Calculated properties

Formula & Case & Method & Remark & ε(+2/+1) − E_VBM (orthorhombic HfO₂) [eV] & ε(+1/0) − E_VBM (orthorhombic HfO₂) [eV] \\
\hline
O vacancy close to the o-HfO₂(100)/a-SiO₂ heterointerface & 0.3 Å into the orthorhombic HfO2 from interface 1 & TASK & one site in one model; a metastable level in HSE06; includes a wider rearrangement of the stack; the same calculation in HSE06 missed its lab check & 4.38 & 2.38 \\